DFT results

Calculations on Ru solute at the Σ3 (111)[1-10] STGB in fcc Ir (substituting for Ir on the boundary plane, one solute atom per 0.77 nm²) with r2SCAN meta-GGA (remark: this method missed its lab check) yield a solute binding energy relative to a substitutional site in bulk Ir, negative if bound of -0.04 eV.

With PBEsol on HSE06 geometries, we obtain for Cd on Ga's site next to Mg on Ga's site in zinc-blende GaP [F-43m] (charge -1, spin 1/2, about Cs symmetry, nucleus: Cd with 4 P at 2.48 to 2.52 Å, part of the defect, 2.52 Å from the atom with the most spin) a spin-up minus spin-down electron count in the atom's Voronoi cell of 0.036 electrons.

With rev-vdW-DF2//r2SCAN+rVV10, we obtain for a neutral B atom on Ga's site in clean GaN(11-20) surface (1.14 nm² cell) (remark: r2SCAN+rVV10 missed its lab check) an E<sub>seg</sub> from atomic layer 5 to the outermost atomic layer (negative if favourable) of -1.86 eV, a second-layer segregation energy relative to the fifth atomic layer (negative if favorable) of -0.36 eV, a ΔE<sub>seg</sub> from the 5th to the 3rd atomic layer (negative favours segregation) of 0.00 eV and an E<sub>seg</sub>, L5 → L4 (negative if favorable) of -0.08 eV.

With r2SCAN meta-GGA, we obtain for an O atom (bonded to 2 In and 2 Zn; 2.75 Å from the defect) at an O vacancy holding one H (charge +1; as H on metal; the missing O was bonded to 2 In and 2 Zn; nearest metals In at 1.9 Å, Zn at 2.0 Å, Zn at 2.4 Å, In at 2.6 Å and Ga at 3.5 Å) in amorphous In-Ga-Zn oxide (In:Ga:Zn = 5:1:3) (remark: such values missed their lab check; a learned potential made the glass) a ¹⁷O quadrupole coupling constant (C_Q) of 2.55 MHz and a η<sub>Q</sub> of 0.35.

With DFT (PBEsol), we obtain for nickel at the (11-23)[1-100] symmetric tilt grain boundary in hcp ruthenium (one solute atom per 0.83 nm²) (remark: only its sign in r2SCAN was checked against measurements) a change in Griffith work of interfacial separation per solute atom (Rice-Wang, negative if embrittling), solute kept at the site where cleavage finds it of -0.42 eV.

With r2SCAN meta-GGA, we obtain for the point defect Ti<sub>V</sub> in divanadium nitride [No. 162] (remark: not checked against measurements) a Ti impurity formation energy, referenced to bulk Ti and bulk V of -0.58 eV.

Calculations on the As<sub>Ge</sub>–P<sub>Ge</sub> center in diamond-cubic germanium (net spin 1 μB at charge +1 and 0 μB at charge 0, in a metastable form at charge 0) with r2SCAN meta-GGA (remark: the pair isn't bound at some charges; from an extrapolated curve; such barriers missed their lab check, and real ones can be far lower) yield a ΔE<sub>b</sub> for electron capture, q = +1 (classical, from potential energy curves along the configuration coordinate) of 0.08 eV, an E<sub>b</sub> (Marcus), electron capture, q = +1 of 0.03 eV, a classical thermal barrier for hole capture from the 1D configuration-coordinate model, starting charge state 0 of 0.03 eV and a Marcus activation energy for hole capture by the defect in charge state 0 of 0.06 eV.

Calculations on the gas-phase ligand exchange NbCp(CO)4 + AlCl3 → NbCl(CO)4 + AlCpCl2 with ωB97X-D3(BJ) yield a ΔS<sub>TS</sub> (298 K, 1 bar, singlet, step 1 of 2, vs. separated reactants) of -192.6 J/(mol K) and a ZPE contribution to ΔH‡ referenced to infinitely separated reactants (singlet channel, step 1 of 2) of 0.6 kJ mol⁻¹.

With r2SCAN with semicore states, we obtain for an O atom (bonded to 2 In and 2 Zn at 1.97 to 2.36 Å) in amorphous In-Zn oxide (In:Zn = 1:1) (defect-free, quenched sample 6) (remark: such values missed their lab check; a learned potential made the glass) a ¹⁷O quadrupole coupling constant (C_Q) of 2.78 MHz.

With RPBE on rescaled r2SCAN geometries, we obtain for the point defect C<sub>i</sub> in titanium diboride [No. 191] (another low site, C next to 2 B and 3 Ti, 1.61 Å from the nearest ideal B site) (remark: not checked against measurements) an energy above the r2SCAN most stable configuration, 2-fold B-coordinated C with host B shifted from its lattice positions, ZPE not included of 0.09 eV.

Calculations on a surface O atom (bonded to Hf, and to Si of the adsorbate; 0.4 Å above the adsorbate-free surface's top heavy atom) beside reacted SiH(NMe2)3 (split into C4H13N2Si (on Hf and O) and C2H6N (on Hf)) on pristine monoclinic HfO<sub>2</sub>(001) (coverage 0.95 per nm²) with HSE06 ΔSCF on r2SCAN+rVV10 geometries (remark: its lab check passed, but had no case like this; the surface is metastable, as it has a lower form; other products may be lower) yield an O 1s binding energy (referenced to the vacuum level of the adsorbate-free surface, calibrated to one measured line) of 536.20 eV and an O 1s binding energy shift relative to the substrate peak of 0.15 eV.

Calculations on the nearest metal to an H on metal at interstitial H (charge -1) in amorphous In-Ga oxide (In:Ga = 1:2) with LAK on r2SCAN geometries (remark: such values missed their lab check; a learned potential made the glass; some sites include a lasting rearrangement of the glass; most sites probably have a lower form) yield a mean absolute ⁷¹Ga NQCC (C_Q) across 22 sites where that atom is Ga of 20.5 MHz, a minimum absolute ⁷¹Ga quadrupolar coupling constant C_Q among 22 sites where that atom is Ga of 10.1 MHz, an upper end of the range of unsigned ⁷¹Ga quadrupole couplings C_Q at 22 such gallium sites of 35.2 MHz, a standard deviation (1σ) of the magnitude of the ⁷¹Ga quadrupolar coupling constant C_Q over 22 sites where that atom is Ga of 8.0 MHz, an average absolute ⁷¹Ga C_Q of the 8 Ga sites with 3 O bonds and 1 H bonds of 24.8 MHz and an average absolute ⁷¹Ga C_Q of the 12 Ga sites with 4 O bonds and 1 H bonds of 16.1 MHz.

Calculations on the B<sub>Si</sub>–V<sub>Si</sub> center in zinc-blende SiGe (an ordered alloy, net spin 2 μB at charge -1 and 1 μB at charge -2) with HSE06 + one-dimensional multiphonon theory (remark: the spin is unsure; the pair isn't bound at some charges; from an extrapolated curve; other routes probably dominate; such values missed their lab check badly, and real capture can be far faster) yield a direct nonradiative multiphonon hole capture cross section at T = 300 K, initial charge state -2 of 4.7e-20 cm², a direct nonradiative multiphonon hole capture cross section at T = 150 K, initial charge state -2 of 2.2e-24 cm², a direct nonradiative multiphonon hole capture cross section at T = 450 K, initial charge state -2 of 3.6e-18 cm², a direct multiphonon rate coefficient for hole capture at T = 300 K into the defect with initial charge q = -2 of 8.1e-13 cm³/s and an activation energy of the hole capture cross section near 300 K for charge state -2 of 0.32 eV.

Calculations on initially bare Au(111), after adsorbing 1.1 O per nm² (0.87 nm² cell) with RPBE//r2SCAN+rVV10 (remark: r2SCAN+rVV10 missed its lab check on level shifts) yield an electronic work function of 5.18 eV and a ΔΦ relative to the unmodified surface of 0.19 eV.

With r2SCAN-D4/SMD//B3LYP-D4, we obtain for the aqueous oxidation of the Si-Si bond of SiF3-SiH2CH3 (a cluster model of carbon-doped silicon) by H2O2 (3 further explicit waters, etchant at 1 mol/L, multistep oxidation) (remark: this method missed its lab check) a Δ‡G at 25 °C (greatest increase from the reactants or any preceding local minimum) of 25.5 kJ mol⁻¹ and a log₁₀(k<sub>TST</sub>/s⁻¹) per bond (25 °C, [etchant] = 1 M) of 8.3.

With RPBE, we obtain for a single Sb atom adsorbed on Hf(0001) (remark: the same calculation in r2SCAN+rVV10 missed its lab check on barriers; the slab's magnetism may be an artefact) an adatom migration barrier for hopping in the most favourable direction of 0.124 eV.